orthorhombic AlCuZr₂ [Amm2] was studied in r²SCAN, where its absorption of a small sphere in water (400 to 700 nm) equals 18 μm²/μm³ and its absorption of a small sphere in water (700 to 1350 nm) equals 6.6 μm²/μm³.
orthorhombic InScTe₃Zn [Pnma] was studied in r2SCAN+rVV10, where its field gradient Vzz (Zn) equals -1.20 ×10²¹ V/m², its field gradient's asymmetry (Zn) equals 0.29, its quadrupole coupling size (Zn) equals 3.55 MHz, its highest NQR line (Zn) equals 1.05 MHz, its field gradient Vzz (Sc) equals -0.55 ×10²¹ V/m² and its field gradient's asymmetry (Sc) equals 0.94.
monoclinic AuPd₄Sn [C2/m] was studied in r²SCAN, where its elastic constant (C11) equals 231 GPa, its elastic constant (C12) equals 157 GPa, its elastic constant (C13) equals 123 GPa, its elastic constant (C22) equals 199 GPa, its elastic constant (C23) equals 152 GPa and its elastic constant (C33) equals 203 GPa.
Within r²SCAN, tetragonal AgPt₆Ta [P4/mmm] is found to have a field gradient Vzz (Ta) of -4.10 ×10²¹ V/m², a field gradient's asymmetry (Ta) of 0.00, a quadrupole coupling size (Ta) of 314 MHz, a highest NQR line (Ta) of 67.3 MHz, a field gradient Vzz (Ag) of 3.20 ×10²¹ V/m² and a field gradient's asymmetry (Ag) of 0.00.
monoclinic Au₂Y₂Zn₃ [C2/m] was studied in r²SCAN, where its resistivity times mean free path along worst axis equals 27.6 ×10⁻¹⁶ Ω m².
Within r²SCAN, monoclinic AgO₆SiTe [C2/c] is found to have a mean spins with what they induce (Ag) of 1 μB.
Within r2SCAN+rVV10, orthorhombic LiNpRbS₃ [Cmcm] is found to have a field gradient Vzz (Rb) of 2.31 ×10²¹ V/m², a field gradient's asymmetry (Rb) of 0.03, a quadrupole coupling size (Rb) of 7.46 MHz, a highest NQR line (Rb) of 3.73 MHz, a field gradient Vzz (Li) of 0.056 ×10²¹ V/m² and a field gradient's asymmetry (Li) of 0.89.
Y4CTe2S [P2/m] was studied in r²SCAN, where its states at the Fermi level equals 0.33 per eV per atom.
Within r²SCAN, cubic BaF₆Pu [Fm-3m] is found to have a site moments (Pu) of 3.56 μB.
CsCmSiS4 [Pnma] was studied in r2SCAN+rVV10, where its field gradient Vzz (Cs) equals 6.70 ×10²¹ V/m², its field gradient's asymmetry (Cs) equals 0.02, its quadrupole coupling size (Cs) equals 0.556 MHz, its highest NQR line (Cs) equals 0.119 MHz, its field gradient Vzz (Si) equals -1.11 ×10²¹ V/m² and its field gradient's asymmetry (Si) equals 0.33.
Within r²SCAN, monoclinic AlCuZn [P2₁/m] is found to have a resistivity times mean free path along worst axis of 34.9 ×10⁻¹⁶ Ω m².
cubic MgRhRuSi [F-43m] was studied in r²SCAN, where its unscreened plasma energy of free electrons equals 6.26 eV, its lowest plasmon equals 19.38 eV, its sunlight absorbed by an opaque piece equals 44 %, its daylight through a 10 nm film equals 32 % and its mean interband ε2 from 800 to 2500 nm equals 9.6.
Within r²SCAN, rhombohedral Ba₃Rh₇Si₂ [R-3m] is found to have a states at the Fermi level per eV per atom of its element (Ba 5d) of 0.24, a states at the Fermi level per eV per atom of its element (Rh 4d) of 0.63 and a states at the Fermi level per eV per atom of its element (Si 3p) of 0.22.
Within r²SCAN, tetragonal CLa₂NiZn [P4/mmm] is found to have a field gradient Vzz (La) of -28.5 ×10²¹ V/m², a field gradient's asymmetry (La) of 0.12, a quadrupole coupling size (La) of 142 MHz, a highest NQR line (La) of 30.4 MHz, a field gradient Vzz (Ni) of -5.75 ×10²¹ V/m² and a field gradient's asymmetry (Ni) of 0.00.
Within r²SCAN, Ba6Lu2W3O18 [R-3m] is found to have an electron density of states mass of 7.0 m_e, an effective density of conduction states at 300 K of 4.7e+20 per cm³, a distance to the next conduction band of 0.04 eV, a hole mass of 3.9 m_e, a hole density of states mass of 6.7 m_e and an effective density of valence states at 300 K of 4.3e+20 per cm³.
Within r2SCAN+rVV10, orthorhombic Br₄Cu₂RbTl [I222] is found to have an electron density of states mass of 4.3 m_e, an effective density of conduction states at 300 K of 2.2e+20 per cm³, a distance to the next conduction band of 1.03 eV, a hole mass of 2.5 m_e, a hole density of states mass of 2.5 m_e and an effective density of valence states at 300 K of 9.9e+19 per cm³.
rhombohedral B₂MgMn₂O₆ [R-3] was studied in r2SCAN+U, where its mean spins with what they induce (Mn) equals 5 μB.
Within r²SCAN, hexagonal RhSnU [P-62m] is found to have a density of 11.9 g/cm³.
Within r²SCAN, monoclinic Ca₂GaIr₂ [C2/c] is found to have an elastic constant (C11) of 161 GPa, an elastic constant (C12) of 66.5 GPa, an elastic constant (C13) of 96.2 GPa, an elastic constant (C22) of 120 GPa, an elastic constant (C23) of 57.0 GPa and an elastic constant (C33) of 140 GPa.
orthorhombic MnPt₅Zn₆ [Cmmm] was studied in r²SCAN, where its elastic constant (C11) equals 249 GPa, its elastic constant (C12) equals 136 GPa, its elastic constant (C13) equals 151 GPa, its elastic constant (C22) equals 244 GPa, its elastic constant (C23) equals 143 GPa and its elastic constant (C33) equals 211 GPa.
BaPuO4(OH)·H2O [P-1] was studied in r2SCAN shifted to the HSE06 gap, where its onset of direct absorption at 1 per μm equals 3.80 eV, its computed onset above band gap equals 0.20 eV, its onset of direct absorption at 10 per μm equals 4.10 eV, its direct absorption at 589 nm equals 0.00 per μm and its efficiency of an ideal solar cell 0.5 μm thick by direct absorption equals 0.3 %.
monoclinic Cs₂F₆MnNa [C2/m] was studied in r2SCAN+U, where its gap slope with pressure equals 20.5 meV/GPa, its computed gap slope with log volume equals -0.77 eV, its computed least direct gap slope with log volume equals -0.77 eV, its log moment slope with log volume equals 0.03 and its hydrostatic bulk modulus equals 37.7 GPa.
Within r²SCAN, monoclinic C₃Ga₃Sc₄Ta₂ [C2/c] is found to have a states at Fermi level with spin-orbit coupling of 0.35 per eV per atom.
hexagonal Co₃O₈Zn₂ [P6₃mc] was studied in r2SCAN+U shifted to the HSE06 gap, where its refractive index at long wavelengths equals 2.76, its electronic permittivity equals 7.62, its refractive index at 589 nm equals 3.31, its birefringence at long wavelengths equals 0.338, its birefringence at 589 nm equals 0.616 and its onset of direct absorption at 1 per μm equals 2.36 eV.